Formula; Symmetry; Functional; Remark; Result
Ir2Pb2O7; Fd-3m; HSE; -; "calculated smallest valence-to-conduction band separation at the same k-point 0.79 eV; calculated E_gap with SO coupling 0.37 eV; calculated lowest direct bandgap including spin-orbit interaction 0.60 eV"
Sr2CdUS5; Cmc21; r2SCAN+rVV10; -; calculated smallest valence-to-conduction band separation at the same k-point 0.62 eV
VInK2Cl6; P-1; HSE; -; calculated smallest valence-to-conduction band separation at the same k-point 1.73 eV
GdTl3P2S8; P2_1; r2SCAN+rVV10; -; "calculated smallest valence-to-conduction band separation at the same k-point 2.20 eV; calculated E_gap with SO coupling 2.04 eV"
SnGeO3; R-3; HSE; -; "calculated smallest valence-to-conduction band separation at the same k-point 3.94 eV; calculated E_gap with SO coupling 2.80 eV; calculated lowest direct bandgap including spin-orbit interaction 3.93 eV"
PaNdSr2S6; P2_1/c; r2SCAN+rVV10; 4f levels left out; "calculated smallest valence-to-conduction band separation at the same k-point 2.24 eV; calculated E_gap with SO coupling 2.00 eV; calculated lowest direct bandgap including spin-orbit interaction 2.00 eV"
Rb2RhCl2F4; I4/mmm; HSE; -; calculated smallest valence-to-conduction band separation at the same k-point 1.98 eV
MgCuCaF6; P-31c; HSE; -; calculated smallest valence-to-conduction band separation at the same k-point 4.49 eV
AlFeO4; I4_1md; HSE; -; calculated smallest valence-to-conduction band separation at the same k-point 0.51 eV
YKFr2Cl6; Fm-3m; HSE; -; "calculated smallest valence-to-conduction band separation at the same k-point 6.40 eV; calculated E_gap with SO coupling 6.37 eV; calculated lowest direct bandgap including spin-orbit interaction 6.37 eV"
Ba4OSe2S; Imma; HSE; -; "calculated smallest valence-to-conduction band separation at the same k-point 2.59 eV; calculated E_gap with SO coupling 2.52 eV"
CuV2O10P2; P2_1/c; r2SCAN+U; -; calculated smallest valence-to-conduction band separation at the same k-point 0.53 eV
NpLi3S4; P2/c; HSE; -; calculated smallest valence-to-conduction band separation at the same k-point 1.20 eV
Rb2TeBr2Cl4; I4/m; r2SCAN+rVV10; -; "calculated smallest valence-to-conduction band separation at the same k-point 2.76 eV; calculated E_gap with SO coupling 2.29 eV"
sodium hexafluorocobaltate (Na3CoF6); P2_1/c; HSE; -; calculated smallest valence-to-conduction band separation at the same k-point 4.17 eV
NaV2Se3S; Pm; HSE; -; calculated smallest valence-to-conduction band separation at the same k-point 0.40 eV